Calculated properties

| Compound | Symmetry | System | Method | Remark | Result |
|---|---|---|---|---|---|
| Mg4SnZnO6 | P-3m1 | - | DFT (PBEsol) | - | extinction coefficient at 193 nm 0.937 |
| SrMg2As2 | I4/mmm | - | PBEsol+D3(BJ) | - | extinction coefficient at 193 nm 2.182 |
| CaMg2NP | P4/mmm | - | DFT (PBEsol) | - | extinction coefficient at 193 nm 1.805 |
| Na2PbOTe | P4/mmm | on the lattice of Na2CdOTe | DFT (PBEsol) | doubtful | extinction coefficient at 193 nm 1.844 |
| TlRbHgTe | F-43m | - | DFT (PBEsol) | - | extinction coefficient at 193 nm 1.115; birefringence (extraordinary less ordinary index) 0.000 |
| YAuO2 | R-3m | - | DFT (PBEsol) | - | extinction coefficient at 193 nm 1.094; long-wavelength refractive index (mean over directions) 2.388; birefringence (extraordinary less ordinary index) -0.142 |